DFT results

crystal	space group	case	method	remark	result
CoPt5GeSi5	Pm	-	r²SCAN	doubtful: it includes the strain energy of another functional's geometry	formation enthalpy -0.52 eV atom⁻¹
La2Sn2O7	Fd-3m	-3% biaxial strain in the (001) plane	PBEsol	-	direction-averaged hole mass mh (harmonic mean) 0.980 m_0; strain energy 23.57 meV per atom; average of the two in-plane principal stresses (tension taken as positive) -9.033 GPa